Calculated properties

1. AlHBr2 adsorbed on Mo(110): r2SCAN+rVV10//rev-vdW-DF2 (remark: the same calculation in rev-vdW-DF2 missed its lab check; some starts fell apart, so it may be short-lived) adsorbate binding energy (negative = attractive) -3.23 eV, formation energy w.r.t. Al(s) + HBr(g) + H2(g) -4.90 eV
2. InMe3 adsorbed on bare α-MoO3(010), undissociated, 0.77 molecules/nm²: r2SCAN+rVV10 (remark: not checked against measurements; the gap nearly closes, so it's sensitive to the cell and method; at best metastable, as a reacted form is lower in r2SCAN+rVV10) electronic adsorption energy ΔE_ads, exothermic negative -0.64 eV
3. Si2H6/α-Al2O3(0001) adsorption system, bare surface, undissociated, 0.73 molecules/nm²: rev-vdW-DF2//r2SCAN+rVV10 (remark: not checked against measurements; at best metastable, as a reacted form is lower in r2SCAN+rVV10) electronic adsorption energy ΔE_ads, exothermic negative -0.72 eV
4. aniline adsorbed on amorphous SiO2 with 2.1 OSiMe3 and 2.1 OH per nm², undissociated, 0.69 molecules/nm²: r2SCAN+rVV10 in VASP (remark: not checked against measurements; distant slab atoms move, so it may depend on the cell's size; one small patch, and a learned potential made the glass; the surface is metastable, as it has a lower form) electronic adsorption energy ΔE_ads, exothermic negative -0.84 eV
5. adsorbed cyclo-CH2CH2CH2CH2CH2 on the (111) surface of rhodium: optB88-vdW//rev-vdW-DF2 (remark: the same calculation in rev-vdW-DF2 missed its lab check) adsorbate binding energy (negative = attractive) -0.72 eV, ΔE_form (ref. CH4(g) and H2(g)) 2.76 eV
6. benzotriazole adsorbed on Si(111), with one H on each top Si atom, undissociated, 0.87 molecules/nm²: r2SCAN+rVV10 (remark: not checked against measurements) electronic adsorption energy ΔE_ads, exothermic negative -0.41 eV
7. GaEt3 adsorbed on hydroxylated monoclinic HfO2(-111), with 2.3 terminal OH and 2.3 bridging OH per nm², undissociated, 0.76 molecules/nm²: RPBE-D3//r2SCAN+rVV10 (remark: not checked against measurements) electronic adsorption energy ΔE_ads, exothermic negative -1.27 eV
8. adsorbed CH3CH2CH3 on Ru(10-11): RPBE//rev-vdW-DF2 (remark: the same calculation in rev-vdW-DF2 missed its lab check) adsorbate binding energy (negative = attractive) 0.25 eV, ΔE_form (ref. CH4(g) and H2(g)) 1.85 eV
9. AlH(N(CH3)2)2 adsorbed on the mixed Al/Ni termination of NiAl(110): RPBE//rev-vdW-DF2 (remark: the same calculation in rev-vdW-DF2 missed its lab check) adsorbate binding energy (negative = attractive) -1.17 eV, energy of formation from Al(s), CH4(g), NH3(g) and H2(g) 3.38 eV
10. SiCl4 adsorbed on GaN(10-10), with one F on each top Ga and one H on each top N, undissociated, 1.01 molecules/nm²: rev-vdW-DF2//r2SCAN+rVV10 (remark: not checked against measurements; at best metastable, as a reacted form is lower in r2SCAN+rVV10) electronic adsorption energy ΔE_ads, exothermic negative -0.39 eV
11. iPrOH adsorbed on hydroxylated hexagonal La2O3(0001), with 10.0 OH per nm², undissociated, 0.83 molecules/nm²: r2SCAN+rVV10 (remark: not checked against measurements; one of several forms of this termination; the surface is metastable, as it has a lower form) electronic adsorption energy ΔE_ads, exothermic negative -1.19 eV
12. N(CH3)3 on Al-terminated Al3Ti(110): RPBE//rev-vdW-DF2 (remark: the same calculation in rev-vdW-DF2 missed its lab check) adsorbate binding energy (negative = attractive) -0.27 eV, ΔE_form with CH4, NH3 and H2 gases as the energy reference 2.90 eV
13. WF6 adsorbate on a clean amorphous InGaZnO4 substrate, undissociated, 0.86 molecules/nm²: RPBE-D3//r2SCAN+rVV10 (remark: not checked against measurements; partly dissociated, with a bond stretched by over 18%; one small patch, and a learned potential made the glass; a bond of the surface opens) electronic adsorption energy ΔE_ads, exothermic negative -1.50 eV
14. AlMe3 adsorbed on hydroxylated wurtzite ZnO(0001), with 5.6 bridging OH per nm², undissociated, 0.92 molecules/nm²: RPBE-D3//r2SCAN+rVV10 (remark: not checked against measurements; partly dissociated, with a bond stretched by over 18%; the slab has an unscreened polarization field; counts from the monomer, though the vapour can be largely dimers; at best metastable, as a reacted form is lower in r2SCAN+rVV10; a bond of the surface opens) electronic adsorption energy ΔE_ads, exothermic negative -2.37 eV
15. O2/θ-TaN(0001) with a full monolayer of NH on the next-layer N positions, undissociated, 1.12 molecules/nm²: vdW-DF2 (remark: not checked against measurements; an idealized termination) electronic adsorption energy ΔE_ads, exothermic negative -0.47 eV
16. TiF4 adsorbed at the bare (110) facet of RuAl, undissociated, 1.00 molecules/nm²: vdW-DF2 (remark: the same calculation in r2SCAN+rVV10 missed its lab check) electronic adsorption energy ΔE_ads, exothermic negative -1.08 eV